P-site S (SP) in chalcopyrite magnesium silicon phosphide (1 in 20) was studied in PET-OMat-S (machine-learned potential), where its substitution energy E_sub equals -0.3 eV.